Calculated properties

compound & symmetry & theory & remark & E$_{mix}$ (ref. YAgS$_2$ and YAgSe$_2$, both C2/m) [meV per atom] \\
\hline
Y2Ag2SeS3 & Cm & revTPSS & doubtful: it includes the strain energy of another functional's geometry & 2.872 \\